Calculated properties

crystal; symmetry; method; mean atoms-in-molecules (AIM) charge on La [e]; mean atoms-in-molecules (AIM) charge on Pt [e]; mean atoms-in-molecules (AIM) charge on Au [e]
La₄Pt₅Au₂; P2/m; r2SCAN; 1.65; -0.98; -0.85